An O atom (bonded to 2 In and 1 Ga at 1.83 to 2.19 Å) in low-density a-InGaZnO4 (ρ = 5.24 g/cm³) (non-defective cell, melt-quench realization 4) was studied in r²SCAN with semicore states (remark: such values missed their lab check; a learned potential made the glass), where its NQCC C_Q for ¹⁷O equals 3.32 MHz.